According to PBEsol, Au2AgCsSe2 in C2/m, no. 12 (-1.6% biaxial strain parallel to (001)) has a directionally averaged hole effective mass (harmonic mean) of 0.407 m₀, a total energy per atom referenced to zero strain of 1.046 meV atom⁻¹ and a mean biaxial stress (tension positive) of -0.352 GPa. At the PBEsol level, Al5Ag9Si in R3, no. 146 shows a volume per atom of 17.4 Å^3/atom. According to PBEsol, CrO in P42/mmc, no. 131 ((001)-plane biaxial strain: -2.4%, cell clamped out of plane) has a mean distance to the closest neighbouring atom of 1.935 Å, a min. O–1NN distance of 1.935 Å and a first-shell O bond distance (max.) of 1.935 Å. At the PBEsol+DMFT level, Mn3N in P6322, no. 182 (-0.8% biaxial strain parallel to (10-10)) shows a maximum long-time d-shell magnetic moment in the paramagnetic phase of 3.085 μB and a largest instantaneous d-electron local moment of 3.385 μB.